r2SCAN predicts that V_O^{×} in cubic Zr3SnO8 [P-43m, no. 215] (O-rich regime) has an E_form of 3.8 eV.
r2SCAN predicts that V_O^{×} in rhombohedral CaPb3Ru4O14 [R-3m, no. 166] (O-rich regime) has an E_form of 0.0 eV.
r2SCAN+rVV10 predicts that V_Cd^{×} in monoclinic Cd5I8 [P2/m, no. 10] (Cd-rich regime) has an E_form of 0.8 eV.
r2SCAN predicts that V_Sn^{×} in monoclinic GaSnI4 [C2/m, no. 12] (Sn-rich regime) has an E_form of 2.2 eV.
r2SCAN predicts that V_Cu^{×} in tetragonal CuCd2MnS4 [I-42m, no. 121] (Cu-rich regime) has an E_form of 1.8 eV.
r2SCAN+rVV10 gives V_Te^{×} in monoclinic Rb5LaBi4Te10 [C2/m, no. 12] (Te-rich regime) an E_form of 2.4 eV.
r2SCAN+rVV10 predicts that a neutral O vacancy in SrBiSbO6 [P312] (O-rich) has an E_form of 2.3 eV.
r2SCAN predicts that V_Ru^{×} in monoclinic Ca2RuCl6 [C2/m, no. 12] (Ru-rich regime) has an E_form of -0.3 eV.
r2SCAN gives V_Zn^{×} in tetragonal NiPd11Zn4 [P-42m, no. 111] (Zn-rich regime) an E_form of 2.5 eV.
r2SCAN predicts that V_N^{×} in rhombohedral Ti26Ta3Nb3N32 [R32, no. 155] (N-rich regime) has an E_form of 2.5 eV.
r2SCAN predicts that V_O^{×} in cubic BaInO3 [Pm-3m, no. 221] (O-rich regime) has an E_form of -0.8 eV.
r2SCAN+rVV10 predicts that V_Bi^{×} in tetragonal NaBiS2 [P4_12_12, no. 92] (Bi-rich regime) has an E_form of 3.5 eV.
r2SCAN predicts that V_Ag^{×} in monoclinic Ag2MgSiSe3S [Cm, no. 8] (Ag-rich regime) has an E_form of 0.6 eV.
r2SCAN+rVV10 predicts that V_S^{×} in rhombohedral Ca3CdZnAs2S2 [R-3m, no. 166] (S-rich regime) has an E_form of 5.4 eV.
r2SCAN gives V_O^{×} in monoclinic LiBiW2O8 [P2/c, no. 13] (O-rich regime) an E_form of 4.7 eV.
r2SCAN gives V_Ga^{×} in tetragonal In5Ga3N8 [P-4, no. 81] (Ga-rich regime) an E_form of 6.3 eV.